First-principles data

Within r²SCAN+rVV10, a random mixed crystal of Cd0.625Fe0.375Se (space group P6_3mc) is found to have a mixing energy of 17.3 meV/atom, an interaction parameter of 0.148 eV per shared site, a net spin moment of 0.00 μB/atom, a density of 5.43 g/cm³ and a volume above Vegard's law of 0.5 %.

Within r²SCAN+rVV10, a random alloy of Cd0.943Ge0.057Te (space group F-43m) is found to have a mixing energy of 4.3 meV/atom, an interaction parameter of 0.159 eV per shared site, a density of 5.67 g/cm³ and a volume above Vegard's law of 0.0 %.

A random mixed crystal of PbSeS (11.1% S) (space group Fm-3m) was studied in r²SCAN+rVV10, where its mixing energy equals 2.2 meV/atom, its interaction parameter equals 0.045 eV per shared site, its density equals 8.15 g/cm³ and its volume above Vegard's law equals 0.0 %.

A random mixed crystal of BaZr0.5Si0.5(PO4)2 (space group C2/m) was studied in r2SCAN, where its mixing energy equals 18.0 meV/atom, its interaction parameter equals 0.863 eV per shared site, its density equals 3.89 g/cm³ and its volume above Vegard's law equals 0.3 %.

A random mixed crystal of Ni0.75Fe0.25CO3 (space group R-3c) was studied in r²SCAN+U, where its mixing energy equals 1.9 meV/atom, its interaction parameter equals 0.050 eV per shared site, its net spin moment equals 0.00 μB/atom, its density equals 4.26 g/cm³ and its volume above Vegard's law equals 0.0 %.

Within r2SCAN, a random mixed crystal of Fe0.5Rh0.5Ga3 (space group P4_2/mnm) is found to have a mixing energy of -13.5 meV/atom, an interaction parameter of -0.216 eV per shared site, a net spin moment of 0.12 μB/atom, a density of 7.24 g/cm³ and a volume above Vegard's law of 0.9 %.

Within r²SCAN+rVV10, a random alloy of AgIn0.25Ga0.75Se2 (space group I-42d) is found to have a mixing energy of 2.5 meV/atom, an interaction parameter of 0.053 eV per shared site, a density of 5.71 g/cm³ and a volume above Vegard's law of -0.1 %.

Within r2SCAN, a random mixed crystal of La2SnZrO7 (space group Fd-3m) is found to have a mixing energy of 1.9 meV/atom, an interaction parameter of 0.043 eV per shared site, a density of 6.37 g/cm³ and a volume above Vegard's law of 0.1 %.

A random mixed crystal of Gd0.75Y0.25NbO4 (space group C2/c) was studied in r2SCAN, where its mixing energy equals 0.5 meV/atom, its interaction parameter equals 0.017 eV per shared site, its density equals 6.52 g/cm³ and its volume above Vegard's law equals 0.0 %.

A random mixed crystal of Zn0.125Mg0.875Al2O4 (space group Fd-3m) was studied in r2SCAN, where its mixing energy equals -0.4 meV/atom, its interaction parameter equals -0.023 eV per shared site, its density equals 3.71 g/cm³ and its volume above Vegard's law equals 0.0 %.

A random alloy of Li0.75Ag0.25TaO3 (space group R3c) was studied in r2SCAN, where its mixing energy equals 22.1 meV/atom, its interaction parameter equals 0.590 eV per shared site, its density equals 7.82 g/cm³ and its volume above Vegard's law equals 1.7 %.

A random mixed crystal of Sc0.5Mn0.5B2 (space group P6/mmm) was studied in r2SCAN, where its mixing energy equals 33.7 meV/atom, its interaction parameter equals 0.404 eV per shared site, its density equals 4.38 g/cm³ and its volume above Vegard's law equals 1.4 %.